Compound; Space group; Functional; E_form [eV per atom]
HoEuPd3Ga5; Cmc21; PBE+U; -0.66